Simulation summary

Task: estimate the LDA result for MgCaBa2Ge2 (Pmc2_1) (remark: doubtful: it includes the strain energy of another functional's geometry).
Answer: mixing energy relative to BaCaGe and BaMgGe in the Pnma structure 2.127 meV atom⁻¹